First-principles data

Ag4Cd2SiGeSe4Te4 in C2
functional: DFT-PBEsol
theoretical band gap Eg: 0.21 eV